Simulation summary

[ωB97M-V//ωB97X-D3(BJ)] gaseous Fe(CO)4, name: tetracarbonyliron (remark: not checked against measurements): vertical detachment energy of the anion = 2.63 eV
[DFT-r2SCAN] a-InGaZnO (In:Ga:Zn = 3:1:2), O atom (bonded to 2 In and 1 Ga at 1.84 to 2.10 Å), melt-quench model no. 4, without defects (remark: such values missed their lab check; a learned potential made the glass): ¹⁷O NMR quadrupolar coupling parameter C_Q = 4.87 MHz, asymmetry parameter of the nuclear quadrupole interaction = 0.18
[harmonic transition-state theory on rev-vdW-DF2] reaction Ta(N(CH3)2)3(NH2)* → Ta(HN(CH3)2)(N(CH3)2)2(NH)* on N-terminated ε-TaN(10-11) (remark: this method missed its lab check on barriers): log10 of the rate constant of the forward reaction in s⁻¹ at 200 °C = -4.2, log10 of the rate constant of the forward reaction in s⁻¹ at 300 °C = -1.0, log10 of the rate constant of the forward reaction in s⁻¹ at 400 °C = 1.3, log10(k_rev/s⁻¹) at 300 °C = -3.9
[B2GP-PLYP-D3(BJ)//ωB97X-D3(BJ)] the gas-phase dissociative electron attachment e⁻ + GaHBr → GaBr + H⁻ (remark: not checked against measurements): reaction threshold energy from thermochemistry at 0 K = 0.42 eV
[HSE06 ΔSCF] SiO2/Si(110) interface, Si atom (bonded to 3 Si at 2.34 to 2.39 Å; 2.1 Å from the defect's centre; 6.7 Å into the Si from the interface) at a Si vacancy (charge -1; spin moment 1 μB; 6.7 Å into the Si from the interface) in a stack (remark: atoms' shifts narrowly missed their lab check; one small model of the interface; the mean of any spin-split line; the frozen core made Si's shifts 12% too large in test molecules; not converged with the cell's size): BE(Si 2p) − mean BE(Si 2p inside defect-free Si) = -1.16 eV
[harmonic transition-state theory on rev-vdW-DF2] reaction Mo((CH3)3CN)* → Mo(CH3C(CH2)(CH3)N)* + H* on Si-terminated Mo5Si3(110) (remark: this method missed its lab check on barriers): log10 of the rate constant of the forward reaction in s⁻¹ at 200 °C = -7.4, log10 of the rate constant of the forward reaction in s⁻¹ at 300 °C = -3.9, log10 of the rate constant of the forward reaction in s⁻¹ at 400 °C = -1.5, log10 of the backward rate constant in site⁻¹ s⁻¹ at 300 °C and unit coverages = -4.6
[PBEsol ΔSCF on r²SCAN+rVV10 geometries] HfO2(-111) (monoclinic, hydroxylated, 2.3 terminal OH nm⁻² + 2.3 bridging OH nm⁻²), O atom (bonded to C) of intact adsorbed CO, adsorbate coverage of 0.76 per nm² (remark: not checked against measurements; less sure, as electrons probably drifted into a level that the hole pulls down): ΔE_B(O 1s) relative to C-bonded O in CO gas = -2.42 eV
[rev-vdW-DF2] the reaction cyclo[CH(CH2CH3)CH2CH2CH2CH2]* → cyclo[C(CH2CH3)CH2CH2CH2CH2]* + H* on Ru(10-11) (remark: this method missed its lab check): reaction barrier measured from the adsorbed reactant = 0.57 eV, energy of the activated complex relative to the reactant in the gas phase = -0.34 eV
[DFT-r2SCAN] Cu at the Mo(110)/α-quartz SiO2(0001) coincidence interface with O-terminated SiO2, interfacial solute density of one atom per 1.19 nm², 17:6 surface cells in coincidence at 4.7°, SiO2 side strained by -0.9% and -4.3% (remark: not checked against measurements; an idealized interface, with no sites tried inside the SiO2; the partner has distorted): E_seg at the most favorable segregation site, relative to a substitutional site in bulk Mo (negative if bound) = -1.37 eV
[DFT-r2SCAN] In-Zn-O in the amorphous phase (In:Zn at. ratio 1:3), Zn atom (bonded to 4 O at 1.93 to 2.08 Å), melt-quench model no. 2, without defects (remark: such values missed their lab check; a learned potential made the glass; the sign means little, as η is near 1): zinc-67 quadrupolar coupling C_Q = -21.0 MHz, asymmetry parameter of the nuclear quadrupole interaction = 0.90
[binary-encounter-Bethe (BEB) theory on Hartree-Fock orbitals with an ωB97M-V threshold] gaseous SrH2, name: strontium dihydride (remark: not checked against measurements): k_iz (Maxwellian, T_e = 2 eV) = 1.3e-15 m³/s, k_iz (Maxwellian, T_e = 3 eV) = 6.5e-15 m³/s, k_iz (Maxwellian, T_e = 5 eV) = 2.6e-14 m³/s, k_iz (Maxwellian, T_e = 10 eV) = 8.4e-14 m³/s
[rev-vdW-DF2] Rh(PF3) adsorbed on Rh(111) precovered with 3.0 PF3 per nm², 1.01 nm² cell: adsorbate net charge from Bader charge analysis = 0.09 e, Δφ on adsorption = -0.01 eV, harmonic ν_max of the adsorbate = 815 1/cm
[DLPNO-CCSD(T)/CBS//B3LYP-D4 plus ωB97M-V/SMD solvation] the aqueous reaction NH3 + Si(NH2)3(NHSiH3) → SiH3(NH2) + Si(NH2)4, undissociated molecules at 1 mol/L in pure water, no explicit solvent (remark: checked against only a few measurements): free energy of reaction ΔG_r (T = 25 °C) = 12.3 kJ/mol
[PBEsol on r²SCAN geometries] additional cobalt atom in the amorphous HfO2 matrix, most stable site in each amorphous cell, cell-averaged (remark: not checked against measurements; a learned potential made the glass; this method may prefer other sites): ε(+3/+2) − E_v = 1.24 eV
[RPBE//r²SCAN+rVV10] fluorinated monoclinic ZrO2(-111), with 18.0 F per nm², reaction Zr(NMe2)3* + F* + HNMe2(g) → Zr(NMe2)4* + HF(g) at a top Zr atom (originally bonded to already come out onto the surface, 6.4 Å from its site, and has 6 F), in a rebuilt form of the surface, 1.33 nm² cell (remark: not checked against measurements; a state may be metastable; includes a rearrangement of the surface; the surface has many rebuilt forms, and lower ones may exist; the surface is metastable, as it has a lower form): ΔE of ligand uptake = 2.81 eV
[DD-r²SCAN + one-dimensional multiphonon theory with HSE06 coupling] sapphire (aluminum(III) oxide), phosphorus substitutional on oxygen, M_tot = 0 μ_B at q = +3, M_tot = 1 μ_B at q = +2, metastable state at q = +2 (remark: it has rearranged away from the named sites; one charge is never the lowest (negative U); one vibration describes it poorly; from an extrapolated curve; other routes probably dominate; depends on where the coupling is taken; such values missed their lab check badly, and real capture can be far faster): direct nonradiative multiphonon electron capture cross section at T = 300 K, initial charge state +3 = 1.9e-23 cm²
[r²SCAN+rVV10] densified a-SiO2, reaction Si-O + H2O → Si-OH + H-O of one molecule with one Si-O bond, product state for one 1.65 Å Si–O bond chosen for a low-energy transition state, attacked Si bonded to 4 O, leaving O bonded to 2 Si with a bond angle of 123° (remark: the glass is a bond-switching model): q_Bader(attacked Si) = 3.26 e, q_Bader(leaving O) = -1.47 e, Bader charge on the O atom of the molecule = -1.47 e, net Bader charge on the transferring H = 0.66 e
[DFT-HSE06] GaAl7N8 (space group Cm), Pt on Al's site, an ordered alloy, on the 2a site with 4 N neighbours at a mean 1.90 Å: zero-phonon energy for hole capture at a centre of charge -1 = 2.76 eV, lattice relaxation energy for hole capture by the -1 charge state = 0.74 eV, avg. phonon energy (h⁺ capture at q = -1) = 62 meV, lower bound on the Huang–Rhys factor S for hole capture in charge state -1 = 12.0, ΔE_b (classical, nonradiative hole capture, q = -1) = 1.36 eV, emission peak energy for radiative hole capture in charge state -1 = 2.01 eV
[PW6B95-D3(BJ)//ωB97X-D3(BJ)] gas-phase reaction Ru(chd)(CO)2 + B(OH)(OSiH3)2 → RuH(OB(OSiH3)2)(chd)(CO)2, second reactant: a molecular model of boron's hydroxyl; surface modeled: silica; chd: 1,3-cyclohexadiene (remark: not checked against measurements): Δ‡H at 298 K (singlet PES, referenced to separated reactants) = 84.3 kJ/mol
[PBEsol on rescaled r²SCAN geometries] nickel disilicide (NiSi2) (space group Fm-3m, no. 225), isolated 0.45 nm thick (100) slab, 3 atomic layers, symmetric Si termination (remark: this method missed its lab check on elements' work functions): work function = 4.74 eV
[LAK on r²SCAN geometries] amorphous In-Ga-Zn oxide (In:Ga:Zn = 4:1:1), O atom (bonded to 3 In; 3.98 Å from the defect) at interstitial H (charge +1; as a hydroxyl; nearest metals In at 2.6 Å, In at 2.6 Å, In at 2.7 Å, In at 3.2 Å and In at 3.5 Å) (remark: such values missed their lab check; a learned potential made the glass; the structure isn't a minimum in HSE06): ¹⁷O NMR quadrupolar coupling parameter C_Q = 4.42 MHz
[r²SCAN-D4//ωB97X-D3(BJ)] gas-phase dissociation Nb(vinyl)Cl4 → Nb(vinyl)Cl3 + Cl (remark: not checked against measurements): energy required to break the bond at T = 0 K = 3.32 eV
[rev-vdW-DF2//r²SCAN+rVV10] MgCl2(10-14), reaction Mg* + 2 Cl* + H2O(g) → Mg vacancy + MgCl(OH)(g) + HCl(g) at a top Mg atom (originally bonded to 5 Cl), 1.56 nm² cell (remark: r2SCAN+rVV10 missed its lab check on which materials etch): energy change of the overall reaction per etched atom = 3.86 eV
[LAK on r²SCAN geometries] InGaZnO4 (R3m) with Sn on 25% of the Ga sites (3.1×10²¹ cm⁻³), crystal with Ga and Zn in separate layers, periodic array of neutral dopants, at the undoped r2SCAN lattice, no spin-orbit coupling (remark: not checked against measurements): band velocity at E_F normalised to the undoped value after correction for band folding by the dopant array = 0.96, spectral weight of the band crossing E_F after unfolding = 84 %, fraction of the band's weight on tin at the Fermi surface = 16 %, site-projected band weight at the Fermi surface (replaced atom, before doping) = 4.5 %